Computed values

An In atom (neighbours O at 2.12, 2.13, 2.27 and 2.28 Å; nearest metal Ga at 3.02 Å; 3.41 Å from the defect) with the most spin in its sphere at an O vacancy holding one H (charge 0; as H on metal; the missing O was bonded to 2 In and 1 Ga; nearest metals Ga at 1.7 Å, In at 2.7 Å, Zn at 3.3 Å, Ga at 3.3 Å and In at 3.4 Å) in amorphous InGaZnO4 of low density (4.75 g/cm³) was studied in HSE06 on r2SCAN geometries (remark: not checked against measurements; a learned potential made the glass; this method's Ga and In couplings were 30 to 70% too small in two measured radicals; the isotropic part lacks core polarization), where its isotropic ¹¹⁵In hyperfine coupling equals 7245 MHz, its principal ¹¹⁵In hyperfine value (smallest in size) equals 7139 MHz, its principal ¹¹⁵In hyperfine value (middle in size) equals 7142 MHz and its principal ¹¹⁵In hyperfine value (largest in size) equals 7453 MHz.